Simulation summary

At the SOGGA11 level, cubic ZrPtCuAl in F-43m (remark: without LO-TO splitting) shows a highest-frequency Γ mode without LO–TO splitting of 238 cm-1.